Calculated properties

PET-OMat-S (machine-learned potential) run on Ni6InSn intermetallic [P-6m2, No. 187], In_Ni^0 center (site 1 of 2), 24-atom cell, from the pure elements finished: energy of formation = 0.89 eV
r²SCAN run on rock salt ZrN, Fe_Zr center, 1 in 16 finished: substitution energy E_sub = 3.63 eV
vdW-DF run on La2Pd4Zn3In intermetallic [P-4m2, No. 115], Vac_La^0 center, 30-atom cell, from the pure elements (remark: doubtful: it includes the strain energy of another functional's geometry) finished: energy of formation = 3.16 eV
vdW-DF-C09 run on barium calcium cadmium arsenide BaCaCdAs2 [Cmc21, No. 36], K_Ba center, 1 in 6 (remark: doubtful: it includes the strain energy of another functional's geometry) finished: substitution energy E_sub = 1.97 eV
HSE06+D3(BJ) run on magnesium mercury oxide MgHg2O3 [P1, No. 1] finished: calculated VBM–CBM gap = 1.56 eV
TM run on zinc-blende CdTe [F-43m], Hf substituting for Cd, 1 in 16 (remark: doubtful: the moment doesn't fit the electron count, so bands are partly filled on this k-mesh) finished: total spin moment per cell = 1.749 Bohr magnetons, maximum site-projected spin moment = 0.861 Bohr magnetons
r²SCAN run on HfTiNi2SiGe [Cm] (remark: doubtful) finished: average electron effective mass = 0.79 mₑ
PBEsol run on (110)-oriented CsCl-type IrSc surface, 6.8 Å film finished: surface energy γ = 2.03 J m⁻²
HSE06+D3(BJ) run on tantalum tin sulfide TaSnS4 [C2/m, No. 12], freestanding sheet, 2 layers (remark: doubtful) finished: work function Φ = 5.74 eV
rSCAN run on CdRbSbBr5Cl [P1, No. 1] (remark: doubtful) finished: reciprocal of the direction-averaged inverse hole effective mass = 6.587 mₑ
PBEsol run on PbO2 [I4/m], (100) surface, 11.2 Å film finished: VBM depth below vacuum = 7.26 eV
sX-LDA run on (001)-oriented RhAsS surface [P213, No. 198], 14.4 Å film finished: calculated minimum vertical band gap = 0.769 eV